Calculations on As substituting for S (site 1 of 2) in UScS3 in Cmcm (16.7% As) with SOGGA yield a near-Fermi-level density of states (DOS, window half-width ≈ 0.4 eV) of 1.257 states/eV per atom, a spin polarization ratio near the Fermi energy of 81.66 %, a total spin moment m_s of the cell of 4.249 μ_B and a maximum atom-resolved spin moment of 2.101 μ_B.
Calculations on the (11-20) surface of CdHgZn3Te5 in R3m (8.8 Å film) with r²SCAN yield an E_vac − E_CBM of 3.7 eV.